According to DFT (r2SCAN), ZnSc2Al2O7 (space group R3m, #160) has a calculated density of 4.18 g/cm3 and a cohesion energy of 6.25 eV/atom.